First-principles data

Task: estimate the r2SCAN+D3(BJ)-ATM result for Nb5Se4 (I4/m, tetragonal).
Answer: DOS within ~0.4 eV of E_F 0.515 states/eV per atom